With HSE06 hybrid DFT, we obtain for a (001)-oriented film of Rh3Zr2Hf (film thickness ~15 Å, plane indexed on the ordered lattice, Ni replacing the outermost Rh atoms) a work function of 3.5 eV.